Calculated properties

[ωB97X-D3(BJ)] gaseous BMe2(NMe3), name: dimethyl(trimethylamine)boron: B–C distance (center to ligand) = 1.602 Å, interatomic distance d(B-N) = 1.661 Å, angle between two B–C bonds = 118 °, C–B–N interatomic angle = 112 °
[PBEsol (partly with r²SCAN force constants) + T-matrix and Boltzmann transport] 4H-SiC in P63mc, interstitial Mo, 4H polytype, neutral, 1e20 defects/cm³ (remark: the same calculation in r2SCAN missed its lab check; from a small supercell, whose images affect the defect strongly; the force constants are rough): average phonon-defect scattering rate at 2 THz due to force-constant changes only = 0.15 ns⁻¹, average phonon-defect scattering rate at 3 THz due to force-constant changes only = 0.81 ns⁻¹, average phonon-defect scattering rate at 4 THz due to force-constant changes only = 3.0 ns⁻¹, average phonon-defect scattering rate at 6 THz due to force-constant changes only = 53 ns⁻¹, average phonon-defect scattering rate at 8 THz due to force-constant changes only = 150 ns⁻¹, average phonon-defect scattering rate at 12 THz due to force-constant changes only = 180 ns⁻¹
[LC-ωPBE-D3(BJ)/SMD//B3LYP-D4] Si(OH)(CH₃)₃ + H₃PO₄ → Si(CH₃)₃(OP(O)(OH)₂) + H₂O in water, undissociated molecules at 1 mol/L in pure water, no explicit solvent (remark: checked against only a few measurements): change in Gibbs energy on reaction at 25 °C = -13.7 kJ mol⁻¹
[ωB97M(2)//PBE0-D3(BJ)] the gas-phase reaction SnH3(CF3) → SnH3 + CF3: BDE at 298 K = 281.0 kJ mol⁻¹
[r²SCAN+SOC + Boltzmann transport with a constant relaxation time] LiSr₂Ge₃ in Pnnm, no. 58, r2SCAN structure, axes c < a < b (remark: the same calculation in r2SCAN missed its lab check on Hall coefficients for a constant mean free path; so anisotropic that a polycrystal's value can lie far from the mean; numerically unsure, as it hardly conducts in one direction): ordinary Hall coefficient R_0 at 295 K in a weak field parallel to a (negative for electron-like carriers) = 8.78 ×10⁻¹⁰ m³/C, ordinary Hall coefficient R_0 at 295 K in a weak field parallel to b (negative for electron-like carriers) = 15.7 ×10⁻¹⁰ m³/C, low-field ordinary Hall coeff. (295 K, B ∥ c, n-type negative) = 28.2 ×10⁻¹⁰ m³/C, direction-averaged ordinary low-field Hall coefficient R_H at 295 K (negative for electrons) = 17.6 ×10⁻¹⁰ m³/C
[optB88-vdW//r²SCAN+rVV10] clean (111) facet of Cu, full inhibitor layer of acetone (bound by acetone → C3H5O* + ½ H2), 1.48 nm² cell, 4.7 molecules per nm² (remark: r2SCAN+rVV10 missed its lab check on layers' densities and losses; the full layer is unfavourable at 200 °C and 100 Pa): mean energy of reaction per molecule = 0.03 eV, reaction energy for reinstating the most weakly bound molecule in the layer = 0.06 eV
[HSE06 ΔSCF on r²SCAN geometries] diamond-cubic Ge, B_Ge-N_Ge, at the measured lattice, charge 0, atom: Ge with 1 N at 1.96 Å and 3 Ge at 2.47 to 2.52 Å, 2.0 Å from the defect (remark: such values missed their lab check; one k-point can split like atoms by about 0.3 eV): E_B(Ge 2p) − E_B(Ge 2p, perfect crystal) = 0.49 eV
[HSE06] F on O's site in amorphous InGaZnO4 of low density (5.24 g/cm³), mean over 5 sites with 2 Ga + 1 Zn around the replaced O (remark: a learned potential made the glass; not checked against measurements): ΔE_rxn of O vacancy filling (½F₂ reference, charge 0 → +1, E_F = E_C, negative when favored) = -4.33 eV